DFT results

* N2 O3 Ti3 (space group Cmc21): GGA-PBEsol volume 11 Å³/atom